Computed values

1. aniline adsorbed on bare Si(100), with buckled dimers (p(2×2)), coverage 0.85 per nm², intact: RPA@PBEsol//r2SCAN+rVV10 (remark: this method missed its lab check) adsorption energy (negative if bound) -2.12 eV